Computed values

Calculations on ε-diiron carbide (space group P-31m) with DFT-r2SCAN yield a reflectance (λ = 450 nm) of 50 %, a reflectance (λ = 550 nm) of 49 %, a reflectance (λ = 633 nm) of 53 % and a reflectance (λ = 650 nm) of 53 %.